Simulation summary

Within r2SCAN + spin-orbit coupling, Ba2NCl (R3m, no. 160) is found to have a r2SCAN Eg w/ SOC of 1.60 eV.
Within DFT (r2SCAN), Zr2P (Pnma, no. 62) is found to have a 44 component of the elastic stiffness tensor in Voigt notation of 96.2 GPa, a 55 component of the elastic stiffness tensor in Voigt notation of 48.2 GPa and a 66 component of the elastic stiffness tensor in Voigt notation of 97.9 GPa.
CoIn2IO8 (Cmmm, no. 65) was studied in DFT (r2SCAN), where its principal EFG component Vzz at the Co site equals -3.23 ×10²¹ V/m², its cobalt electric field gradient (EFG) asymmetry parameter equals 0.10, its abs(CQ) for Co equals 32.8 MHz, its highest ν_NQR(Co) equals 7.03 MHz, its principal EFG component Vzz at the In site equals 8.07 ×10²¹ V/m² and its indium electric field gradient (EFG) asymmetry parameter equals 0.41.
Within DFT (r2SCAN), LaCuZnIn (F-43m, no. 216) is found to have an absorption cross section per particle volume (C_abs/V) for a small sphere immersed in water, 400 to 700 nm of 20 μm²/μm³ and an absorption cross section per particle volume (C_abs/V) for a small sphere immersed in water, 700 to 1350 nm of 3.9 μm²/μm³.